Computed values

| Crystal | Space group | System | Functional | Remark | Result |
|---|---|---|---|---|---|
| monoclinic ZrO2 | - | Ge_Zr–Nb_Zr pair, 0 charge state, S = 1/2, symmetry close to C1 | PBEsol on HSE06 geometries | this charge is never the stable one | sum of Ge atomic spin populations 0.42 electrons; sum of Nb atomic spin populations 0.02 electrons; sum of O atomic spin populations 0.49 electrons; sum of Zr atomic spin populations 0.07 electrons |
| tetragonal GeO2 | - | Hg_Ge, charge +1, spin 1/2, about D2h symmetry | PBEsol on HSE06 geometries | - | sum of Ge atomic spin populations 0.01 electrons; sum of Hg atomic spin populations 0.24 electrons; sum of O atomic spin populations 0.75 electrons |
| diamond-cubic Ge | Fd-3m | Sb on Ge's site next to a vacancy of Ge, at the measured lattice, charge -2, spin 1/2, about Cs symmetry | r2SCAN on HSE06 geometries | probably depends on the cell's size | sum of Ge atomic spin populations 1.00 electrons; sum of Sb atomic spin populations 0.00 electrons |
| zincblende Si0.5Ge0.5 | - | Mn_i, ordered alloy, spin-2 center in the +1 charge state, nearly C_3v symmetric | r2SCAN on HSE06 geometries | - | sum of Ge atomic spin populations 0.16 electrons; sum of Mn atomic spin populations 3.62 electrons; sum of Si atomic spin populations 0.22 electrons |